DFT results

At the r²SCAN level, a Ga atom (bonded to 4 O; to 5 O without the defect; 2.42 Å from the defect) at an O vacancy holding two H (charge 0; as two H on metals; the missing O was bonded to 3 Ga and 1 Zn; nearest metals Ga at 1.7 Å, Ga at 2.0 Å, Ga at 2.4 Å, Zn at 2.7 Å and Ga at 3.5 Å) in amorphous phase of In-Ga-Zn-O with 1:4:1 cation stoichiometry (remark: not checked against measurements; a learned potential made the glass; with the core hole its sign may differ) shows an initial-state ΔBE(Ga 1s) vs. the Ga mean in the defect-free film of 0.30 eV and a Ga 1s binding energy shift without final-state effects, relative to the same atom in the absence of the defect of 0.34 eV.

According to PBEsol on HSE06 geometries, a V_{N}-Zr_{Al} pair in wurtzite AlN (charge -1, spin 1/2, about Cs symmetry, nucleus: Al with 4 N at 1.87 to 1.90 Å, 3.32 Å from the atom with the most spin, mean of 2 alike) (remark: the isotropic part lacks core polarization) has an isotropic component of the aluminum-27 hyperfine interaction of 8.94 MHz and a ²⁷Al dipolar hyperfine coupling b (A∥ = a_iso + 2b) of 0.77 MHz.

At the PBEsol on HSE06 geometries level, a Si_{Ga}-O_{As} pair in ZB GaAs (charge +1, spin 1/2, about C1 symmetry, nucleus: As with 4 Ga at 2.44 to 2.45 Å, 2.45 Å from the atom with the most spin) (remark: this charge is never the stable one) shows a ⁷⁵As nuclear quadrupole coupling constant of 25.6 MHz and a net spin within the atom's Voronoi cell of 0.059 electrons.

At the HSE level, nitrogen vacancy near the interface of silicon (001) with Si2N2O (3.3 Å into the amorphous Si2N2O from interface 1, at a site bonded to 3 Si) (remark: one site in one model; this method missed its lab check; includes rebonding) shows a mass-weighted structural difference between the equilibrium geometries in charge states +1 and 0 of 8.8 amu^½ Å.

At the LAK on r²SCAN geometries level, MgZnO2, Pmc2₁ phase, with 6.25% of O replaced by H (2.6 × 10^21 cm^-3) (ordered alloy, periodic array of neutral dopants, site beside 2 Mg and 2 Zn, at the undoped r2SCAN lattice, site symmetry m, no spin-orbit coupling) (remark: not checked against measurements; another form is close in energy, and other methods may prefer it) shows a ΔE on doping of the lowest split VBM level of -0.520 eV, a weight of the lowest split VBM level in the spectral function of 9 %, a doping shift ΔEv of the second-lowest-energy component of the split VB edge of -0.094 eV, a spectral weight of the second-lowest VBM-derived level of 71 %, a doping-induced energy shift of the 3rd-lowest sublevel of the split valence band edge of 5.081 eV and a share of spectral weight in the third-lowest sublevel of the split VBM of 7 %.

According to GGA-PBEsol, the band of the C-C stretch of CH bonded to two C (mixed with the bend of CH bonded to two C; the 3rd highest in wavenumber of 4 such; one mode per cell) at the reacting site after the step RuCp2 → Ru(C5H5)* + C5H5* on clean Al(111) (1.1 nm² cell) (remark: not checked against measurements; the product may have lower forms) has an infrared intensity I⊥ (per cell, field perpendicular to the surface plane) of 0.1 km/mol.

According to r²SCAN+rVV10//rev-vdW-DF2, the reaction Si2H6* → 2 SiH3* on Si-terminated IrSi(011) (axes b < a < c) precovered with 8.9 Cl per nm² (1.57 nm² cell) (remark: not checked against measurements) has an energy of reaction with all species adsorbed separately of -2.74 eV.

At the optB88-vdW//rev-vdW-DF2 level, the surface reaction CHCHCHC_ads → CCHCHC_ads + H_ads on single-crystal Pt(111) (remark: the same calculation in rev-vdW-DF2 missed its lab check) shows an activation barrier relative to the adsorbed reactant of 0.71 eV.

According to HSE, Ge on C's site next to Mg on C's site in C (Fd-3m) (in its lowest form at each charge) has a donor level (1+/0) above Ev of 0.47 eV, a pressure coefficient of the (+1/0) charge transition level with respect to the valence band edge of -2 meV/GPa and a pressure dependence of the (+1/0) level depth below EC, d(EC − ET)/dP of 7 meV/GPa.

According to r²SCAN, a Zn atom (bonded to 3 O and 1 H; to 3 O without the defect; 1.80 Å from the defect) at an O vacancy holding one H (charge -1; as H on metal; the missing O was bonded to 4 Zn; nearest metals Zn at 1.6 Å, Zn at 1.8 Å, Zn at 1.8 Å, Zn at 2.5 Å and Zn at 3.4 Å) in a-Ga-Zn-O (cation ratio Ga:Zn = 1:5) (remark: such values missed their lab check; a learned potential made the glass; metals trap two of the electrons, and in HSE06 such forms are almost never as stable as charge +1) has a nuclear quadrupole coupling constant C_Q of ⁶⁷Zn of 21.4 MHz and an electric field gradient asymmetry parameter of 0.72.

At the HSE level, a V_N carrying 2 extra H atoms near the Si3N4 interface with the polar faces of GaN (1.5 Å into the amorphous Si3N4 from interface 1, the Ga face, (0001), of GaN against Si3N4) (remark: one site in one model; the defect moves or rebonds away from this site; its rebonding leaves an atom further out short of a bond; not checked against measurements) shows a total binding energy with respect to 2 isolated H atoms (positive = stable), with the charge state held at 0 of 4.98 eV.

According to LDA, bilayer MoSSe along the AbA BcB → AbA CaC sliding path (bottom layer S-Mo-Se, top layer Se-Mo-S, read upward) (at -2% biaxial strain, sites lettered from the bottom, anions in capitals) (remark: not checked against measurements) has an in-plane lattice parameter a constrained to the monolayer value with the stated strain applied of 3.118 Å, a change in the electrostatic potential discontinuity, top-side minus bottom-side vacuum of 78.6 mV, a switchable vertical polarization in 2D (half the absolute difference in areal dipole density between the two states) of 0.348 pC/m, a sliding activation barrier Ea of 15.38 meV per unit cell, a lateral sliding barrier divided by the in-plane cell area of 1.827 meV/Å² and a maximum lateral force per unit area during interlayer sliding of 518 MPa.